Simulation summary

Compound	Space group	System	Theory	Remark	Result
Ba₂GeSb₄S₁₀	P4₂/mbc	hydrogen interstitial defect (Hᵢ), in the growth that favours it most	r2SCAN+rVV10 with HSE06 band edges	further charges may be stable	formation energy at the VBM for charge state +1 -0.12 eV; formation energy at the VBM for charge state -1 2.71 eV
B2 CoAl	Pm-3m	dilute Ba solute	DFT-r2SCAN	it replaces Al	solution energy at the solubility limit 7.12 eV; volume change 18.9 Å³ per solute atom
CrSe2	P63/mmc	-	r2SCAN+rVV10	-	ΔEf -0.55 eV/atom
ferroelectric orthorhombic zirconium dioxide	-	substitutional carbon on the oxygen site (C(O)), site 4a at 0.13 0.43 0.36	DFT-HSE06	further charges may be stable	(+3/+4) transition level above the valence band 2.54 eV; (+3/+4) transition level below the conduction band 2.96 eV; (+2/+3) triple donor level above the valence band 2.71 eV; (+2/+3) triple donor level below the conduction band 2.79 eV; (0/+2) transition level above the valence band 3.05 eV; (0/+2) transition level below the conduction band 2.46 eV